{"formula": "F-decorated regular Si-Si bond near the Si4O5N2/Si(001) interface", "case": "within non-crystalline Si4O5N2, 0.1 Å from interface no. 2", "xc": "HSE", "remark": "one site in one model; a lower state of another sort isn't counted; the defect moves or rebonds away from this site; includes a wider rearrangement of the stack; its depth differs with its charge; not checked against measurements", "binding energy (positive if bound) relative to interstitial F 5.3 Å into the Si (Fermi level at the CBM of Si) [eV]": 1.40}